PBE+U gives CuF6MnNa2 [P4mm] a formation energy of -2.59 eV/atom.
PBE+U predicts that Ca3CrIr2O9 [Cmcm] has a formation energy of -2.19 eV/atom.
PBEsol predicts that C3MoNbW [P3m1] has a formation energy of -0.15 eV/atom.
PBEsol gives AsGaIn2Sb2 [Imm2] a formation energy of -0.11 eV/atom.
MACE-MPA-0 (machine-learned potential) predicts that Pb3Pt2S4Se [Cm] has a formation energy of -0.26 eV/atom.
r2SCAN gives Ge3O8Pb5 [Imm2] (remark: doubtful: it includes the strain energy of another functional's geometry) a formation energy of -1.26 eV/atom.
SevenNet-0 (machine-learned potential) predicts that CdMg4O6Zn [P-3m1] has a formation energy of -2.19 eV/atom.
AM05 predicts that La2YAlO6 [P3m1] has a formation energy of -2.99 eV/atom.
PBEsol predicts that ordered Al0.5Ga1.5O3 [R3] has a formation energy of -2.21 eV/atom.
PW91 gives HfSSe [P3m1] (remark: doubtful: it includes the strain energy of another functional's geometry) a formation energy of -1.47 eV/atom.
LDA gives Ag3Cu2NiAl2 [Amm2] (remark: doubtful: it includes the strain energy of another functional's geometry) a formation energy of -0.11 eV/atom.
rev-vdW-DF2 predicts that AlB5N6 [P-62m] has a formation energy of -1.17 eV/atom.